{"formula": "N_O defect in amorphous InGaZnO₄", "case": "charge +1, as N bonded to an O, with O bonded to Ga at 1.85 Å, Ga at 1.97 Å, and N bonded to Ga at 1.94 Å, Zn at 1.97 Å, In at 2.28 Å", "xc": "r²SCAN", "remark": "a learned potential made the glass", "r(O–N) [Å]": 1.531, "highest harmonic frequency from a partial Hessian of the defect atoms only [cm⁻¹]": 792, "Bader charge q_Bader of that O [e]": -0.94, "Bader charge q_Bader of that N [e]": -0.91}